We ran DFT-r2SCAN on an O atom (bonded to 3 Ga; 2.87 Å from the defect) at an O vacancy (charge 0; the missing O was bonded to 3 Ga; nearest metals Ga at 1.5 Å, Ga at 1.6 Å, Ga at 2.2 Å, Ga at 3.1 Å and Zn at 3.5 Å) in amorphous Ga-Zn-O with Ga:Zn = 5:1 (remark: not checked against measurements; a learned potential made the glass; with the core hole its sign may differ) and found that its initial-state O 1s core-level binding energy shift relative to the O average in the defect-free film is 0.58 eV and its O 1s BE shift (initial state only, same atom, defective minus pristine) is 0.36 eV.
When an O atom (bonded to 1 Ga and 2 Zn; 3.36 Å from the defect) at an O vacancy with one H 3.9 Å away (charge -1; as H on metal; the missing O was bonded to 4 Zn; the metals nearest to the vacant site are Zn at 1.6 Å, Zn at 1.8 Å, Zn at 1.9 Å, Zn at 2.1 Å and Zn at 2.9 Å) in amorphous Ga-Zn oxide (Ga:Zn = 1:2) is calculated with DFT-r2SCAN (remark: not checked against measurements; a learned potential made the glass; it may ionize in a larger cell; metals trap two of the electrons, and in HSE06 such forms are almost never as stable as charge +1; without the cell's charged background, about 0.2 eV higher per unit of positive charge; with the core hole its sign may differ), the initial-state O 1s core-level binding energy shift relative to the O average in the defect-free film is -0.29 eV and the O 1s BE shift (initial state only, same atom, defective minus pristine) is 0.20 eV.